AuAg2In in I4/mmm, Pb substituting for Ag, 1 in 18 | PBEsol | ΔE_sub 0.78 eV
orthorhombic SrIrO3(001) surface, d_slab = 11.0 Å | r²SCAN | E_surf 1.20 J/m²
Ag4 Sc1 in I4/m, #87 | AM05 (remark: doubtful: it includes the strain energy of another functional's geometry) | heat of formation -0.22 eV atom⁻¹
HfTaSnSe6 in Cm, neutral H interstitial, 27-atom cell | r²SCAN+D3(BJ) | mean density of states in a window of roughly ±0.4 eV centred on EF 0.211 states/eV per atom
C5 Hf1 Ta2 V2 in R3m, #160, substitutional N impurity at the C site (N_C) (next to 3 Hf and 3 Ta), 1 of 20 replaced | PET-MAD-S 1.6 (machine-learned potential) | ΔE_sub -1.51 eV
I4 Mo1 O1 Tl1 in C2, #5 | r²SCAN+rVV10 (remark: not the ground state) | a 14.28 Å | cell parameter along the b axis 4.014 Å | c-axis lattice parameter 8.187 Å | crystallographic density Dx 6.109 g/cc | nearest-neighbor distance averaged over all atoms 2.555 Å | β (conventional cell) 107.3 degrees
LaTi2Rh2 in I4/mmm, (100) surface, 8.5 Å film | HSE06 | work function Φ 3.39 eV
scheelite-type SrMoO4 in I4_1/a, #88, substitutional Al impurity at the Mo site (AlMo), 1 of 4 replaced | r²SCAN | net spin magnetization integrated over the cell 3 μB | max. atomic spin moment ms 0.591 μB